{"formula": "α-cristobalite SiO2(101) surface with 4.9 single silanol groups per nm²", "case": "band of the Si-O stretch of OH bonded to Si (mixed with the motion of the slab's own bonds; the lower in wavenumber of 2 such; one mode per cell) at the reacting site after the step O-H* + SiPh(OMe)3 → O-SiPh(OMe)2* + MeOH, 1.6 nm² cell", "xc": "rev-vdW-DF2", "remark": "such values missed their lab check in r2SCAN+rVV10; the product may have lower forms", "ω_harm [cm⁻¹]": 923}
{"formula": "corundum (Al2O3)", "case": "defect pair of C on the Al site and Ga on the Al site, charge +1, C1 symmetry, local vibrational mode: the highest of 3", "xc": "RPBE at r²SCAN's lattice", "remark": "its lab check passed, but had no case like this", "harmonic vibrational wavenumber [cm⁻¹]": 1387}